Crystal, Case, Theory, Remark, "Infrared intensity (per cell, summed over both in-plane directions) [km/mol]"
(101) surface of α-cristobalite SiO₂ with 4.9 Q³ silanols/nm², "band of the torsion of OH bonded to B (mixed with the torsion of OH bonded to Si; the higher in wavenumber of 2 such; one mode per cell) at the reacting site before the step B-O-H* + Hf(NMe2)4 → B-O-Hf(NMe2)3* + HNMe2 (earlier: BCl3 binds at O-H and loses Cl as HCl, then H2O replaces the grafted group's Cl with OH, releasing HCl (twice)), 1.6 nm² supercell", GGA-PBEsol, "not checked against measurements; rough, from few k-points", 42